Compound	System	Functional	Remark	Result
orthorhombic Hf0.5Zr0.5O2 between W(001) electrodes	Hf atom (bonded to 4 O at 2.08 to 2.29 Å and 2 W at 3.04 to 3.12 Å; 2.2 Å from the defect's centre; 2.4 Å into the orthorhombic Hf0.5Zr0.5O2 from the electrode's outer plane that the polarization points towards) at an O vacancy (2.0 Å into the orthorhombic Hf0.5Zr0.5O2 from the electrode's outer plane that the polarization points towards) in a stack	PBEsol ΔSCF on r2SCAN geometries	atoms' shifts narrowly missed their lab check; one small model of the interface; a final state screened by an electron from the metal, up to 1 eV under the poorly screened one; the oxide's binding energies are probably too high	Hf 4f binding-energy shift from gaseous HfF₄ (Fermi-level reference for the solid, vacuum-level reference for the gas) -9.21 eV
initially unpassivated, dimerized diamond (100) in the symmetric (2×1) structure, after adsorbing 7.9 oxygen atoms per nm²	lateral cell area of 1.01 nm²	r2SCAN+rVV10	a rebuilt layer, which a real surface needn't reach; from a provisional projection; r2SCAN+rVV10's magnetism here may be an artefact	⟨ICOHP⟩ of intact C–C back bonds, before modification, surface C sites taking up 1 added O -11.31 eV; post-modification mean ICOHP of surviving C-C back bonds at surface C bonded to 1 added O -10.66 eV
an extra Ni atom in amorphous La2Hf2O7	Fermi level at mid-gap	HSE06 on r2SCAN geometries	not checked against measurements; a learned potential made the glass	ground-state charge state 2 e
gallium mononitride	Nᵢ–Sc_Ga, charge +2, Cs symmetry, local vibrational mode: the highest of 3, mainly a stretch of N-N	RPBE at r2SCAN's lattice	-	wave number within the harmonic approximation 1777 cm⁻¹
2H-MoTe₂:F (P63/mmc, [F] = 5.4×10²⁰ cm⁻³, 2.08% of Te sites)	bulk layered crystal, periodic array of neutral dopants, at the undoped r2SCAN+rVV10 lattice, site symmetry m	r2SCAN+rVV10	not checked against measurements; another form is close in energy, and other methods may prefer it	average linear lattice strain if the cell were allowed to relax -0.147 %; lattice strain Δc/c₀ at zero stress 0.094 %; eigenstrain perpendicular to the c axis -0.268 %; Δa/a per unit doping concentration -2.72 Å3; calculated band gap change due to dopant-induced lattice strain alone 0.012 eV
gas-phase ligand exchange between Ga(C₂H₅)₃ and GeH₄ to form GaH(C₂H₅)₂ and GeH₃CH₂CH₃	-	PBE0-D3(BJ)//ωB97X-D3(BJ)	not checked against measurements	enthalpy of the singlet transition state relative to the separated reactants at 298 K 111.8 kJ/mol
bare β-Mo2N(001)	recoil ejection of Mo from the surface, 7.835 eV primary knock-on atom Mo, 0.43 Å deeper than the outermost atom, 2 Mo–N bonds to the slab, directed along the normal toward vacuum, 1.44 nm² cell, 0 K, one simulation	r2SCAN molecular dynamics	-	magnetization integrated over the atomic spheres of the Mo at 162.01 fs 4.52 Bohr magnetons; magnetization integrated over the atomic spheres of the Mo at 206.92 fs 4.55 Bohr magnetons
the reactant complex of the gas-phase oxidative addition Ru(CH2CHCH2)2 + Si2H6 → Ru(CH2CHCH2)2(SiH3)2	singlet	ωB97X-D3(BJ)	-	Si···Si separation for the bond broken by the reaction 2.34 angstrom; Mayer index for the Si–Si bond that undergoes scission 0.93; bond distance d_Ru–Si of the shorter bond created by the reaction 2.33 angstrom; Mayer bond order of the shorter Ru-Si bond formed in the reaction 0.78; Ru–Si bond length (longer bond formed by the reaction) 3.75 angstrom; Mayer BO of the longer Ru-Si bond created by the reaction 0.05
tetragonal rutile tin(IV) oxide	N_O–F_O, orthorhombic C_2v center, charge q = 0	PBEsol at r2SCAN's lattice	-	average distance between the defect N atom and 3 neighboring Sn atoms 2.004 angstrom; minimum F-Sn bond distance at the defect site 2.122 angstrom
single W adatom on Cu(111) with 0.25 ML Ge substituted into the top layer	-	transition-state theory on PBEsol	not checked against measurements; the adatom is metastable, as it's lower once it enters or rearranges the surface; functionals disagree on its spin; the added element's arrangement is assumed; the prefactor is assumed, and may be tenfold off; only a scale, as the barrier is under 3 kT	exchange rate per path with a surface atom at 100 °C 6.1e+11 s⁻¹; exchange rate per path with a surface atom at 250 °C 1.8e+12 s⁻¹; exchange rate per path with a surface atom at 400 °C 3.4e+12 s⁻¹
amorphous In-Ga oxide (In:Ga = 1:2)	O atom (bonded to 2 In and 1 Ga; 2.92 Å from the defect) at an O vacancy holding two H (charge 0; as two H on metals; the missing O was bonded to 3 Ga; nearest metals Ga at 1.9 Å, Ga at 2.3 Å, Ga at 2.7 Å, Ga at 3.0 Å and Ga at 3.3 Å)	r2SCAN	such values missed their lab check; a learned potential made the glass; includes a lasting rearrangement of the glass	electric quadrupole coupling constant C_Q of the O-17 nucleus 4.79 MHz; EFG asymmetry parameter η 0.56
reaction Ni(EtCp)2(g) + SiCl4(g) + H2(g) → NiSi(s) + 2 cyclo[C(CHCH3)CHCHCHCH](g) + 4 HCl(g)	-	optB88-vdW//rev-vdW-DF2	this method missed its lab check, putting depositions too far uphill	ΔE_elec of reaction 3.60 eV; free energy change of the reaction at 200 °C, 1 bar of each gas 1.12 eV; free energy change of the reaction at 300 °C, 1 bar of each gas 0.66 eV; free energy change of the reaction at 400 °C, 1 bar of each gas 0.20 eV
dissociation of adsorbed N₂H₄ into adsorbed NH₂NH and H on CH₂CHCH₂-precovered Rh(211) (2.8 CH₂CHCH₂ per nm²)	simulation cell of 1.07 nm² in the surface plane	r2SCAN+rVV10//rev-vdW-DF2	the same calculation in rev-vdW-DF2 missed its lab check on clean surfaces' barriers; any barrier to entering the layer is left out; the slab's lower magnetic state isn't used	transition-state energy referenced to the vapour-phase reactant -0.74 eV
ZB AlN containing 16.7% magnesium and 16.7% tin (cation basis)	0 GPa, Al₃₂Mg₈Sn₈N₄₈ quasirandom supercell, single configuration	PBEsol	not checked against measurements	relative energy (wurtzite phase = 0) 14.5 meV per formula unit
dissociation of adsorbed HCOOH into adsorbed HCOO and H on C₂H₅-precovered Ru(101̄5) (5.9 C₂H₅ per nm²)	simulation cell of 1.35 nm² in the surface plane	harmonic transition-state theory on optB88-vdW//rev-vdW-DF2	the same calculation in rev-vdW-DF2 missed its lab check on clean surfaces' barriers; the layer rearranges into a lower form than its reference; the layer rearranges into a higher form than its reference, and a lower one may exist; the layer has a lower arrangement that the search missed; the search may have missed a lower arrangement of the layer	log10 of the backward rate constant in site⁻¹ s⁻¹ at 300 °C and unit coverages 2.9
4H-carborundum	Cᵢ–C_Si, 4H polytype, charge +1, spin 1/2, on the quasi-cubic site of Si, about Cs symmetry, nucleus: C with 3 C at 1.40 to 1.47 Å, part of the defect, 1.4 Å from the atom with the most spin	HSE06	-	smallest-magnitude principal value of the ¹³C hyperfine tensor -20.2 MHz; intermediate-magnitude principal value of the ¹³C hyperfine tensor -21.2 MHz; A(¹³C) principal value (largest in magnitude) -25.0 MHz; core-polarization correction to the ¹³C Fermi-contact hyperfine coupling 2.39 MHz